Calculated properties

Task: estimate the OFR2 result for tantalum-site molybdenum (Mo_Ta) (next to 3 Ge, 5 Si, 2 Ta and 2 Ti) in ordered TaTi3Si2.5Ge1.5 (Pm) (1 out of 4) (remark: doubtful: it includes the strain energy of another functional's geometry).
Answer: substitutional energy 0.4 eV

Q: What does hybrid DFT (HSE06) give for RbIn5S8 (C2/m)?
A: The computed largest energy gap near the Fermi level is 2.335 eV and the computed E_gap (HOMO-LUMO) is 2.335 eV.

Task: estimate the hybrid DFT (HSE06) result for a (11-20) surface slab of ScMoC2 (slab thickness of about 8 Å, indexed in the ordered cell, Sc atoms nearest the surface replaced with Lu) (remark: doubtful).
Answer: electron work function 3.4 eV

Task: estimate the hybrid DFT (HSE06) result for a (010) slab of PdAu2Sn2Sb2 (C2/m) (film thickness 10.6 Å).
Answer: N(E) within ~0.2 eV of EF 0.389 states/eV per atom

Q: What does r2SCAN+rVV10 give for a (001) slab of CoPt2 (I41/amd) (film thickness 17.2 Å)?
A: The net spin moment is 1.0 μ_B/atom.

Q: What does DFT (PBEsol) give for a (11-20) slab of ordered Ga0.25Al0.75As0.75Sb0.25 (P3m1) (film thickness 8.2 Å)?
A: The E_vac − E_CBM is 4.0 eV.

Task: estimate the GW (G0W0 from r2SCAN) result for magnesium-site bismuth (Bi_Mg) (site 1 of 3) in wadsleyite (Mg2SiO4) (Imma) (1 out of 8).
Answer: computed E_gap (HOMO-LUMO) 2.701 eV

Q: What does r2SCAN+rVV10 give for silicon-site sodium (Na_Si) in zinc-blende Si0.5Ge0.5 (1 out of 27) (remark: doubtful)?
A: The substitutional energy is 2.7 eV.

Q: What does AM05 give for the neutral hydrogen interstitial (H_i) in ZrTa2NbN4 (P-6m2) (supercell size: 32 atoms, reference: pure elements) (remark: doubtful: it includes the strain energy of another functional's geometry)?
A: The E_form is 0.7 eV.

Q: What does HSE12s give for a (100) surface slab of Ir4Al (approximately 9 Å thick, {310} in cubic notation, with platinum replacing the outermost iridium)?
A: The computed bandgap is 0.0 eV.

Q: What does DFT (PBEsol) give for Pt4SeS3 (Pm-3m)?
A: The cell volume per atom is 16 Å³/atom.

Q: What does r2SCAN+D3(BJ)-ATM give for a 2D form of SnSSe (C2/m) (layer count 2)?
A: The E_vac − E_CBM is 5.2 eV.